Calculated properties

GeReRhRu in F$\bar{4}$3m, cubic / hybrid DFT (HSE06) / formation energy from the elements: 0.31 eV per atom
C$_{2}$N$_{2}$NbTi$_{3}$ in P4mm, tetragonal / RPA@r2SCAN / formation energy from the elements: -1.27 eV per atom
Na2Al2STeSe2 in C2 / hybrid DFT (HSE06) (remark: doubtful: it includes the strain energy of another functional's geometry) / formation energy from the elements: -1.13 eV per atom
Se$_{8}$Ti$_{3}$Zr in R$\bar{3}$m, rhombohedral / r2SCAN+D3(BJ) / formation energy from the elements: -1.34 eV per atom
InScAl3N5 in R3m / optB88-vdW (remark: doubtful: it includes the strain energy of another functional's geometry) / formation energy from the elements: -1.43 eV per atom
Sr2AuO2Br in R-3m / r2SCAN+D3(BJ) / formation energy from the elements: -2.29 eV per atom
Lu$_{2}$NbSe$_{8}$Ta in P2, monoclinic / DFT (LDA) (remark: doubtful: it includes the strain energy of another functional's geometry) / formation energy from the elements: -1.03 eV per atom
ZrTa2AlC2 in P63mc / DFT-PBEsol / formation energy from the elements: -0.70 eV per atom
Ta2CSe2 in R-3m / RPA@r2SCAN / formation energy from the elements: -0.91 eV per atom
BN$_{2}$Na$_{2}$Rb in I4/mmm, tetragonal / MS1 / formation energy from the elements: -0.54 eV per atom
Eu$_{4}$PdPt in C2/m, monoclinic / hybrid DFT (HSE06) / formation energy from the elements: -0.61 eV per atom
GaPt$_{2}$Ti in P6$_{3}$/mmc, hexagonal / BLYP / formation energy from the elements: -0.78 eV per atom
FeNaSe$_{3}$ in R$\bar{3}$, rhombohedral / DFT-PBEsol / formation energy from the elements: -0.41 eV per atom
Br$_{6}$GeK$_{2}$Sn in R3, rhombohedral / DFT (r2SCAN) / formation energy from the elements: -1.33 eV per atom
ZrTaSn in P4/nmm / optB88-vdW / formation energy from the elements: -0.31 eV per atom
Lu2SbTe in P4/mmm / DFT (LDA) / formation energy from the elements: -1.15 eV per atom
AuGe$_{2}$InLa in I$\bar{4}$m2, tetragonal / r2SCAN+D3(BJ)-ATM / formation energy from the elements: -0.51 eV per atom
B$_{4}$ClF$_{3}$Se$_{4}$ in Amm2, orthorhombic / r2SCAN+D3(BJ) / formation energy from the elements: -1.14 eV per atom
In3NAsSb in P3m1 / MS2 (remark: doubtful: it includes the strain energy of another functional's geometry) / formation energy from the elements: 0.18 eV per atom
Mo$_{2}$Ru$_{3}$Ti in P4/mmm, tetragonal / DFT-PBEsol / formation energy from the elements: -0.12 eV per atom
InTa$_{3}$ in P4/mmm, tetragonal / PET-OMAD-S (machine-learned potential) / formation energy from the elements: 0.01 eV per atom
Al$_{2}$Cd$_{3}$La in P6/mmm, hexagonal / GAM / formation energy from the elements: 0.06 eV per atom
Ti2Ir2BiSb in P-4m2 / optB88-vdW / formation energy from the elements: -0.48 eV per atom
GaRh$_{3}$ in Pm$\bar{3}$m, cubic / MACE-MPA-0 (machine-learned potential) / formation energy from the elements: -0.29 eV per atom